DFT results

Within harmonic transition-state theory on RPBE//rev-vdW-DF2, the reaction Al(C2H5)(Cp)* → Al(Cp)* + C2H5* on Al/Cu-terminated θ-CuAl2(101) is found to have a log10(kf/s⁻¹) at 200 °C of 7.3, a log10(kf/s⁻¹) at 300 °C of 8.2, a log10(kf/s⁻¹) at 400 °C of 8.8 and a log10 kb (s⁻¹ per site, unit coverages) at 300 °C of 3.5.
the reaction Zr(CH3O)(MeCp)2(CH2)* → Zr(CH3O)(MeCp)2* + CH2* on Si-terminated ZrSi2(021) (axes c < a < b) was studied in harmonic transition-state theory on optB88-vdW//rev-vdW-DF2 (remark: the same calculation in rev-vdW-DF2 missed its lab check on barriers), where its log10(kf/s⁻¹) at 200 °C equals 5.2, its log10(kf/s⁻¹) at 300 °C equals 6.5, its log10(kf/s⁻¹) at 400 °C equals 7.4 and its log10 kb (s⁻¹ per site, unit coverages) at 300 °C equals 7.9.
the reaction Ru(dmbd)(CO)3* → Ru(dmbd)(CO)2* + CO* on Al-terminated RuAl(100) precovered with 16.1 H per nm² (1.61 nm² cell, dmbd: 2,3-dimethylbutadiene) was studied in harmonic transition-state theory on rev-vdW-DF2 (remark: this method missed its lab check on clean surfaces' barriers; the barrier may be too high, as the path starts above the reactants' lowest state; the saddle has no imaginary mode on a rigid slab; may be too fast, as any rise to the separated fragments isn't counted), where its log10(kf/s⁻¹) at 200 °C equals 3.8, its log10(kf/s⁻¹) at 300 °C equals 5.4, its log10(kf/s⁻¹) at 400 °C equals 6.4 and its log10(reaction probability per collision from the gas) at 300 °C, site blocking by the layer ignored equals 0.0.
Within harmonic transition-state theory on rev-vdW-DF2, the reaction Al(CH3CH(CH2)CH3)(CH3O)* → Al(CH3O)* + CH3CH(CH2)CH3* on Al-terminated D023-ZrAl3(110) (remark: this method missed its lab check on barriers) is found to have a log10(kf/s⁻¹) at 200 °C of 3.4, a log10(kf/s⁻¹) at 300 °C of 5.1, a log10(kf/s⁻¹) at 400 °C of 6.3 and a log10 kb (s⁻¹ per site, unit coverages) at 300 °C of 11.3.
Within harmonic transition-state theory on RPBE//rev-vdW-DF2, RhCl(PF3)2* dissociation into RhCl(PF3)* and PF3* on H-precovered Rh(111) (12.7 H/nm²) (1.57 nm² cell) (remark: the barrier may be too high, as the path starts above the reactants' lowest state; may be too fast, as any rise to the separated fragments isn't counted) is found to have a log10(kf/s⁻¹) at 200 °C of 2.9, a log10(kf/s⁻¹) at 300 °C of 4.5, a log10(kf/s⁻¹) at 400 °C of 5.6 and a log10(reaction probability per collision from the gas) at 300 °C, site blocking by the layer ignored of -3.9.
Within harmonic transition-state theory on RPBE//rev-vdW-DF2, the reaction MoI2* → MoI* + I* on Si-terminated Mo5Si3(110) (remark: the barrier may be too low, as DFT didn't follow the whole path) is found to have a log10(kf/s⁻¹) at 200 °C of -0.5, a log10(kf/s⁻¹) at 300 °C of 1.8, a log10(kf/s⁻¹) at 400 °C of 3.4 and a log10 kb (s⁻¹ per site, unit coverages) at 300 °C of 5.9.
Within harmonic transition-state theory on RPBE//rev-vdW-DF2, the reaction Si2Cl6* → 2 SiCl3* on Co/Si-terminated CoSi(100) precovered with 1.3 iPr-amd per nm² (1.56 nm² cell, iPr-amd: N,N'-diisopropylacetamidinate) (remark: only an estimate, as no saddle converged; may be too fast, as any rise to the separated fragments isn't counted; the reactant is unbound in this method, so this means little) is found to have a log10(kf/s⁻¹) at 200 °C of -0.3, a log10(kf/s⁻¹) at 300 °C of 2.0 and a log10(kf/s⁻¹) at 400 °C of 3.5.
the decomposition of CH3N(CH3)CH2C(CH3)O* into CH3N(CH3)CH2C(CH2)O* and H* over Ni/Si-terminated NiSi(010) (lattice constants ordered b < a < c) was studied in harmonic transition-state theory on RPBE//rev-vdW-DF2, where its log10(kf/s⁻¹) at 200 °C equals -0.6, its log10(kf/s⁻¹) at 300 °C equals 1.8, its log10(kf/s⁻¹) at 400 °C equals 3.4, its log10 kb (s⁻¹ per site, unit coverages) at 300 °C equals 6.7 and its log10 of the reactive uptake coefficient per gas-surface collision at T = 300 °C equals -9.4.
Within harmonic transition-state theory on r2SCAN+rVV10//rev-vdW-DF2, the reaction Si3H8* → SiH3SiH2* + SiH3* on Si-terminated IrSi(011) (axes b < a < c) precovered with 4.4 PF3 per nm² (1.57 nm² cell) (remark: the same calculation in rev-vdW-DF2 missed its lab check on clean surfaces' barriers; further bonds break past the saddle) is found to have a log10(kf/s⁻¹) at 200 °C of -5.8, a log10(kf/s⁻¹) at 300 °C of -3.1, a log10(kf/s⁻¹) at 400 °C of -1.1 and a log10(reaction probability per collision from the gas) at 300 °C, site blocking by the layer ignored of -16.4.
BHOC(CF3)(CHC(CF3)(O))(ads) → BOC(CF3)(CHC(CF3)(O))(ads) + H(ads) on Ir(100) was studied in harmonic transition-state theory on optB88-vdW//rev-vdW-DF2 (remark: the same calculation in rev-vdW-DF2 missed its lab check on barriers; the saddle is mainly another motion than the bond's breaking), where its log10(kf/s⁻¹) at 200 °C equals 11.0, its log10(kf/s⁻¹) at 300 °C equals 11.3, its log10(kf/s⁻¹) at 400 °C equals 11.5 and its log10 kb (s⁻¹ per site, unit coverages) at 300 °C equals 4.9.
the reaction Ti(N(CH3)2)2Cl2* → Ti(N(CH3)2)2Cl* + Cl* on Si/Ti-terminated C54-TiSi2(131) (axes a < b < c) was studied in harmonic transition-state theory on r2SCAN+rVV10//rev-vdW-DF2 (remark: the same calculation in rev-vdW-DF2 missed its lab check on barriers; the saddle has no imaginary mode on a rigid slab; it probably has a faster way to split), where its log10(kf/s⁻¹) at 200 °C equals 6.6, its log10(kf/s⁻¹) at 300 °C equals 7.8, its log10(kf/s⁻¹) at 400 °C equals 8.7, its log10 kb (s⁻¹ per site, unit coverages) at 300 °C equals -1.8 and its log10 of the reactive uptake coefficient per gas-surface collision at T = 300 °C equals 0.0.
Within harmonic transition-state theory on optB88-vdW//rev-vdW-DF2, the reaction Si3H8* → SiH3SiHSiH3* + H* on Si-terminated MnP-type RhSi(011) (axes b < a < c) precovered with 4.4 PF3 per nm² (1.58 nm² cell) (remark: the same calculation in rev-vdW-DF2 missed its lab check on clean surfaces' barriers; it may split as it lands) is found to have a log10(kf/s⁻¹) at 200 °C of 4.1, a log10(kf/s⁻¹) at 300 °C of 5.2 and a log10(kf/s⁻¹) at 400 °C of 6.0.
AlH(CH3)2* → Al(CH3)2* + H* on Al/Co-terminated CoAl(110) with 6.6 preadsorbed CH3 per nm² (0.91 nm² cell) was studied in harmonic transition-state theory on optB88-vdW//rev-vdW-DF2 (remark: the same calculation in rev-vdW-DF2 missed its lab check on clean surfaces' barriers; the layer rearranges into a higher form than its reference, and a lower one may exist), where its log10(kf/s⁻¹) at 200 °C equals 11.2, its log10(kf/s⁻¹) at 300 °C equals 11.4 and its log10(kf/s⁻¹) at 400 °C equals 11.6.
Within harmonic transition-state theory on optB88-vdW//rev-vdW-DF2, the elementary step Ta(CH3O)(NH2)* → Ta(CH3OH)(NH)* on the N termination of ε-TaN(10-11) (remark: the same calculation in rev-vdW-DF2 missed its lab check on barriers) is found to have a log10(kf/s⁻¹) at 200 °C of -5.0, a log10(kf/s⁻¹) at 300 °C of -2.0, a log10(kf/s⁻¹) at 400 °C of 0.1 and a decadic logarithm of the backward rate coefficient in s⁻¹ at 300 °C of 8.1.
Within harmonic transition-state theory on rev-vdW-DF2, the reaction Mo(cyclo[CCHCHCHCH])* → Mo* + cyclo[CCHCHCHCH]* on Si-terminated hexagonal MoSi2(10-11) (remark: this method missed its lab check on barriers; DFT didn't follow the whole path) is found to have a log10(kf/s⁻¹) at 200 °C of -8.9, a log10(kf/s⁻¹) at 300 °C of -5.0, a log10(kf/s⁻¹) at 400 °C of -2.2 and a log10 kb (s⁻¹ per site, unit coverages) at 300 °C of 8.0.
Within harmonic transition-state theory on r2SCAN+rVV10//rev-vdW-DF2, the reaction CH4* → CH3* + H* on Si-terminated NbSi2(10-12) precovered with 3.9 Cl per nm² (1.53 nm² cell) (remark: the same calculation in rev-vdW-DF2 missed its lab check on clean surfaces' barriers) is found to have a log10(kf/s⁻¹) at 200 °C of -4.9, a log10(kf/s⁻¹) at 300 °C of -2.4, a log10(kf/s⁻¹) at 400 °C of -0.6, a log10 kb (s⁻¹ per site, unit coverages) at 300 °C of -2.0 and a log10(reaction probability per collision from the gas) at 300 °C, site blocking by the layer ignored of -13.7.
Within harmonic transition-state theory on r2SCAN+rVV10//rev-vdW-DF2, the reaction SiH3Cl* → SiH2Cl* + H* on Si-terminated PtSi(011) (axes b < a < c) precovered with 15.8 Si per nm² (1.58 nm² cell) (remark: the same calculation in rev-vdW-DF2 missed its lab check on clean surfaces' barriers; the search may have missed a lower arrangement of the layer) is found to have a log10(kf/s⁻¹) at 200 °C of 5.9, a log10(kf/s⁻¹) at 300 °C of 6.9, a log10(kf/s⁻¹) at 400 °C of 7.6 and a log10 of the reactive uptake coefficient per gas-surface collision at T = 300 °C of -5.1.
Within harmonic transition-state theory on RPBE//rev-vdW-DF2, the dissociation of adsorbed SiH4 into adsorbed SiH3 and H on Si-precovered Ru(10-15) (5.9 Si atoms per nm²) (1.35 nm² cell) (remark: it may split as it lands; no saddle was found on the path) is found to have a log10(kf/s⁻¹) at 200 °C of 12.6, a log10(kf/s⁻¹) at 300 °C of 12.7 and a log10(kf/s⁻¹) at 400 °C of 12.8.
the surface reaction of adsorbed WF6 with adsorbed H, giving adsorbed WF5 and HF, on Si-terminated tetragonal WSi2(112) carrying 7.2 pre-adsorbed H per nm² (1.24 nm² cell) was studied in harmonic transition-state theory on rev-vdW-DF2 (remark: this method missed its lab check on clean surfaces' barriers; the layer rearranges into a higher form than its reference, and a lower one may exist; only an estimate, as no saddle converged; may be too fast, as any rise to the separated fragments isn't counted), where its lg(kf/s⁻¹) at 200 °C, site-normalised, unit coverages equals -12.6, its lg(kf/s⁻¹) at 300 °C, site-normalised, unit coverages equals -7.7 and its lg(kf/s⁻¹) at 400 °C, site-normalised, unit coverages equals -4.2.
Within harmonic transition-state theory on rev-vdW-DF2, the dissociation of adsorbed MoOCl into adsorbed MoO and Cl on the O-covered, Si-terminated Mo3Si(110) surface (11.8 O nm⁻²) (1.35 nm² cell) (remark: this method missed its lab check on clean surfaces' barriers; the surface itself rearranges; the layer rearranges into a higher form than its reference, and a lower one may exist; the layer has a lower arrangement that the search missed; the barrier may be too high, as the path starts above the reactants' lowest state) is found to have a log10(kf/s⁻¹) at 200 °C of -5.5, a log10(kf/s⁻¹) at 300 °C of -2.4 and a log10(kf/s⁻¹) at 400 °C of -0.2.
Within harmonic transition-state theory on RPBE//rev-vdW-DF2, the loss of one F atom from adsorbed Hf(NH3)F to the Hf/N-terminated HfN(100) surface, leaving Hf(NH3)* and F* is found to have a log10(kf/s⁻¹) at 200 °C of 1.0, a log10(kf/s⁻¹) at 300 °C of 2.9, a log10(kf/s⁻¹) at 400 °C of 4.3 and a log10 kb (s⁻¹ per site, unit coverages) at 300 °C of 5.9.
Within harmonic transition-state theory on optB88-vdW//rev-vdW-DF2, the reaction HCOOH* → COOH* + H* on Mo(110) precovered with 4.5 N(CH3)2 per nm² (1.12 nm² cell) (remark: the same calculation in rev-vdW-DF2 missed its lab check on clean surfaces' barriers; the layer rearranges into a higher form than its reference, and a lower one may exist) is found to have a log10(kf/s⁻¹) at 200 °C of 10.2, a log10(kf/s⁻¹) at 300 °C of 10.7, a log10(kf/s⁻¹) at 400 °C of 11.0 and a log10 kb (s⁻¹ per site, unit coverages) at 300 °C of 4.8.
the reaction Co(CH2CHCH2)(CO)3* → Co(CH2CHCH)(CO)3* + H* on Si-terminated CoSi2(111) precovered with 2.7 N(CH3)2 per nm² (1.49 nm² cell) was studied in harmonic transition-state theory on RPBE//rev-vdW-DF2 (remark: may be too fast, as any rise to the separated fragments isn't counted; the reactant is unbound in this method, so this means little), where its log10(kf/s⁻¹) at 200 °C equals 2.2, its log10(kf/s⁻¹) at 300 °C equals 3.9 and its log10(kf/s⁻¹) at 400 °C equals 5.1.
the breakup of the adsorbed iridium complex Ir(cyclo[CCHCHCHCH])(C2H4)2 into surface-bound Ir(C2H4)2 and cyclo[CCHCHCHCH] fragments on IrAl(110) terminated by aluminum and iridium was studied in harmonic transition-state theory on r2SCAN+rVV10//rev-vdW-DF2 (remark: the same calculation in rev-vdW-DF2 missed its lab check on barriers; an adsorbate's ring lies on the surface, and has nearly left its metal), where its log10(kf/s⁻¹) at 200 °C equals 2.7, its log10(kf/s⁻¹) at 300 °C equals 4.7 and its log10(kf/s⁻¹) at 400 °C equals 6.1.
Within harmonic transition-state theory on optB88-vdW//rev-vdW-DF2, the reaction Al(CH3CH(CH2)CH3)3* → Al(CH3CH(CH2)CH3)2* + CH3CH(CH2)CH3* on Al/Sc-terminated Al3Sc(111) precovered with 2.0 acac per nm² (2.03 nm² cell, acac: acetylacetonate) (remark: the same calculation in rev-vdW-DF2 missed its lab check on clean surfaces' barriers; the layer rearranges into a higher form than its reference, and a lower one may exist; may be too fast, as any rise to the separated fragments isn't counted) is found to have a log10(kf/s⁻¹) at 200 °C of 9.3, a log10(kf/s⁻¹) at 300 °C of 10.0, a log10(kf/s⁻¹) at 400 °C of 10.5 and a log10(reaction probability per collision from the gas) at 300 °C, site blocking by the layer ignored of 0.0.
the reaction H2O* → OH* + H* on Ru/Si-terminated CsCl-type RuSi(110) precovered with 13.4 O per nm² (0.97 nm² cell) was studied in harmonic transition-state theory on optB88-vdW//rev-vdW-DF2 (remark: the same calculation in rev-vdW-DF2 missed its lab check on clean surfaces' barriers; the surface itself rearranges; the layer has a lower arrangement that the search missed; the layer rearranges into a higher form than its reference, and a lower one may exist; may include a further rebuilding of the surface), where its log10(kf/s⁻¹) at 200 °C equals 2.7, its log10(kf/s⁻¹) at 300 °C equals 4.5 and its log10(kf/s⁻¹) at 400 °C equals 5.7.
the reaction SiH3N(CH3)2* → N(CH3)2* + SiH3* on Ni-terminated δ-Ni2Si(100) (axes b < a < c) precovered with 5.7 Cl per nm² (1.05 nm² cell) was studied in harmonic transition-state theory on RPBE//rev-vdW-DF2 (remark: the layer rearranges into a higher form than its reference, and a lower one may exist; it may split as it lands; may be too fast, as any rise to the separated fragments isn't counted), where its log10(kf/s⁻¹) at 200 °C equals -4.8, its log10(kf/s⁻¹) at 300 °C equals -2.0 and its log10(kf/s⁻¹) at 400 °C equals -0.1.
the reaction RhCl(CO)* → RhCl* + CO* on Al/Rh-terminated RhAl(110) precovered with 4.0 Cl per nm² (1.01 nm² cell) was studied in harmonic transition-state theory on RPBE//rev-vdW-DF2 (remark: the layer rearranges into a higher form than its reference, and a lower one may exist; the barrier may be too high, as the path starts above the reactants' lowest state), where its log10(kf/s⁻¹) at 200 °C equals 0.9, its log10(kf/s⁻¹) at 300 °C equals 3.0 and its log10(kf/s⁻¹) at 400 °C equals 4.5.
Within harmonic transition-state theory on rev-vdW-DF2, the conversion of adsorbed CH2CCH2 and adsorbed oxygen into adsorbed CH2CCH and adsorbed OH on Pt(111) (remark: this method missed its lab check on barriers) is found to have a lg(kf/s⁻¹) at 200 °C, site-normalised, unit coverages of 0.7, a lg(kf/s⁻¹) at 300 °C, site-normalised, unit coverages of 2.8, a lg(kf/s⁻¹) at 400 °C, site-normalised, unit coverages of 4.3 and a log10 kb (s⁻¹ per site, unit coverages) at 300 °C of 2.9.
Within harmonic transition-state theory on optB88-vdW//rev-vdW-DF2, the reaction Sc(N(CH3)2)* + H* → Sc* + HN(CH3)2* on Sc/Si-terminated ScSi(010) (axes c < a < b) (remark: the same calculation in rev-vdW-DF2 missed its lab check on barriers; the saddle is only one stage's, and another may be higher; DFT didn't follow the whole path) is found to have a lg(kf/s⁻¹) at 200 °C, site-normalised, unit coverages of -6.2, a lg(kf/s⁻¹) at 300 °C, site-normalised, unit coverages of -2.9, a lg(kf/s⁻¹) at 400 °C, site-normalised, unit coverages of -0.5 and a log10 kb (s⁻¹ per site, unit coverages) at 300 °C of 9.9.
the reaction CHCHN* → C2H2* + N* on Al-terminated Ni2Al3(10-11) was studied in harmonic transition-state theory on r2SCAN+rVV10//rev-vdW-DF2 (remark: the same calculation in rev-vdW-DF2 missed its lab check on barriers; the surface itself rearranges; a much lower path may exist), where its log10(kf/s⁻¹) at 200 °C equals -0.2, its log10(kf/s⁻¹) at 300 °C equals 2.1, its log10(kf/s⁻¹) at 400 °C equals 3.8 and its log10 kb (s⁻¹ per site, unit coverages) at 300 °C equals -9.5.
Within harmonic transition-state theory on r2SCAN+rVV10//rev-vdW-DF2, the reaction Ni(dmap)2* → Ni(dmap)* + dmap* on Al/Ni-terminated NiAl(110) precovered with 11.0 H per nm² (1.64 nm² cell, dmap: 1-dimethylamino-2-propoxide) (remark: the same calculation in rev-vdW-DF2 missed its lab check on clean surfaces' barriers; the barrier may be far too high, as the path may not begin at the reactant's lowest pose; the saddle has no imaginary mode on a rigid slab; the surface itself rearranges; a lower path may have been missed; DFT didn't follow the whole path; may be too fast, as any rise to the separated fragments isn't counted) is found to have a log10(kf/s⁻¹) at 200 °C of -0.2, a log10(kf/s⁻¹) at 300 °C of 2.1 and a log10(kf/s⁻¹) at 400 °C of 3.7.